DFT results

formula & system & functional & remark & relative energy E_rel (reference: same electrode/film/electrode stack with a polar film) [meV per formula unit] & interface and electrostatic-field part of the energy difference from the polar capacitor [J/m²] \\
\hline
a shorted capacitor of tetragonal (P42/nmc) ZrO2 (100) between Ni(001) electrodes & 8 cation planes thick, clamped to the polar phase's lattice, pseudocubic indices, fourfold axis in the plane along the polar phase's long axis, fcc Ni strained to fit the film, abrupt single-domain model & PBEsol on r2SCAN+rVV10 geometries & not checked against measurements & 55 & 0.18 \\